Calculated properties

crystal  space group  theory  result
Rb2Na2HgBi2  R-3m  DFT (PBE)  density 4.51 g/cm³; energy above competing phases 38 meV/atom; cohesive energy 1.59 eV/atom
NaFeSe2  Pmc21  r2SCAN meta-GGA  theoretical band gap 1.19 eV